Computed values

PBE0-D3(BJ) predicts that the gas-phase reaction MgH2 → MgH + H has a Mg-H bond length to the leaving ligand in the reactant of 1.705 Å, a sum of Wiberg-Mayer bond orders to the leaving ligand of 0.50, a relaxed force constant of the bond that breaks of 149 N/m, a q_Bader(leaving ligand) in the reactant of -0.77 e and a vertical bond dissociation energy, electronic energy only of 286 kJ/mol.